{"compound": "a 6-atom Ir cluster on bare TiN(100)", "system": "unreacted with the surface", "method": "RPBE", "remark": "the same calculation in r2SCAN+rVV10 missed its lab check; a larger cell may hold a lower, longer shape", "energy of the heaped or upright form less the flat-lying form [eV]": -1.13}
{"compound": "Pt4 cluster on freestanding monolayer MoS2 with one in 16 top S atoms missing", "system": "unreacted with the surface", "method": "r2SCAN+rVV10", "remark": "this method missed its lab check; the flat form isn't level", "energy of the heaped or upright form less the flat-lying form [eV]": -1.05}
{"compound": "supported Ta cluster of 4 atoms on α-SiO2(101) (cristobalite) with 4.9 single SiOH/nm²", "system": "unreacted with the surface", "method": "rev-vdW-DF2", "remark": "the same calculation in r2SCAN+rVV10 missed its lab check; may include a change of the surface itself; rests on an intact structure that is metastable against reacting with the surface", "energy of the heaped or upright form less the flat-lying form [eV]": -0.88}
{"compound": "Ta_2/hydroxylated α-Al2O3(0001) with 15.3 μ-OH per nm²", "system": "unreacted with the surface", "method": "rev-vdW-DF2", "remark": "the same calculation in r2SCAN+rVV10 missed its lab check; rests on an intact structure that is metastable against reacting with the surface", "energy of the heaped or upright form less the flat-lying form [eV]": 0.36}